Computed values

When the reaction SiH2Cl2(g) → SiHCl2* + H* (dissociative adsorption; SiHCl2 goes to the Sn atom and H to the Ge atom) at the two atoms of one dimer (bare Ge and bare Sn) on otherwise H-terminated Ge(001)-(2×1) (2.56 nm² surface cell) is calculated with transition-state theory on HSE06-D3(BJ)//r²SCAN+rVV10 with a ωB97M-V cluster correction (remark: r2SCAN+rVV10 missed its lab check on barriers; one fragment hasn't reached its own site; the saddle may be that of another motion), the log rate (base 10, s⁻¹ per free site) with the gas at 1 Torr as the initial state, at 300 °C is 0.6, the log rate (base 10, s⁻¹ per free site) with the gas at 1 Torr as the initial state, at 400 °C is 0.8, the log rate (base 10, s⁻¹ per free site) with the gas at 1 Torr as the initial state, at 500 °C is 0.9, the decadic logarithm of the kinetic constant in 1/s for an intermediate crossing the barrier at 300 °C is 6.3, the decadic logarithm of the kinetic constant in 1/s for an intermediate crossing the barrier at 400 °C is 7.3 and the decadic logarithm of the kinetic constant in 1/s for an intermediate crossing the barrier at 500 °C is 8.0.

We ran harmonic transition-state theory on optB88-vdW//rev-vdW-DF2 on the reaction Ir(C2H4)2(Cp)* → Ir(cyclo[CCHCHCHCH])(C2H4)2* + H* on Ir(211) precovered with 7.7 CO per nm² (1.82 nm² cell) (remark: the same calculation in rev-vdW-DF2 missed its lab check on clean surfaces' barriers; the barrier may be far too high, as the top wasn't joined to the reactant; any barrier to entering the layer is left out; no saddle, as the path falls straight to the products; may be too fast, as any rise to the separated fragments isn't counted) and found that its log10 of the reactive sticking coefficient at 300 °C, neglecting site blocking by the layer is -2.5.